First-principles data

La2NbReN6 [Pc] | r²SCAN+rVV10 | density ρ 8.19 g/cm³ | energy relative to the most stable decomposition products 5 meV/atom | cohesive energy 6.42 eV/atom
Hg<sub>2</sub>S [#62] | r²SCAN+rVV10 | density ρ 9.41 g/cm³ | energy relative to the most stable decomposition products 79 meV/atom | cohesive energy 1.60 eV/atom
MgNiRuB2 [F222] | GGA-PBE | density ρ 5.41 g/cm³ | energy relative to the most stable decomposition products 157 meV/atom | cohesive energy 5.27 eV/atom | DOS at E<sub>F</sub> 0.13 per eV per atom
V2TcO5 [C2/c] | r²SCAN+U | formation energy -2.23 eV/atom
Li<sub>2</sub>AlCrS<sub>4</sub> [#166] | GGA-PBE | formation energy -1.13 eV/atom
K<sub>2</sub>WTcO<sub>6</sub> [#225] | r²SCAN+rVV10 | highest magnetic moment on any atom 1.38 μB | volume magnetization μ<sub>0M</sub> 0.00 T | magnitude of the spin polarisation P at the Fermi energy 0.0 % | FM stabilisation energy against the most favourable competing order -209.6 meV per magnetic atom
BiMnSe<sub>2</sub>Br [#166] | HSE | decrease in HSE06 E<sub>g</sub> on switching to the FM configuration 0.01 eV | FM-state bandgap (HSE06) 1.48 eV
Ba<sub>2</sub>Fe<sub>2</sub>O<sub>5</sub> [#5] | r²SCAN | density ρ 5.34 g/cm³ | energy relative to the most stable decomposition products 4 meV/atom | cohesive energy 5.39 eV/atom
Sc<sub>2</sub>Ti<sub>2</sub>B<sub>5</sub>C [#164] | r²SCAN | calculated E<sub>g</sub> 0.00 eV
MnNi6In [P-6m2] | r²SCAN | net magnetic moment μ 0.86 μ_B/atom
Ge3B4O8Te4 [P1] | GGA-PBE | density ρ 2.75 g/cm³ | energy relative to the most stable decomposition products 32 meV/atom | cohesive energy 5.21 eV/atom
Pb(BF<sub>4</sub>)F [#113] | r²SCAN | net magnetic moment μ 0.00 μ_B/atom
CsAlTi2O6 [Immm] | r²SCAN+rVV10 | net magnetic moment μ 0.00 μ_B/atom
Bi(OH)F2 [P21/m] | r²SCAN+rVV10 | formation energy -1.99 eV/atom
MoSi3N4F4 [R3m] | r²SCAN+rVV10 | formation energy -2.08 eV/atom
LiO4RhSi [Imma, No. 74] | r²SCAN | average volume per atom 9.7 Å^3/atom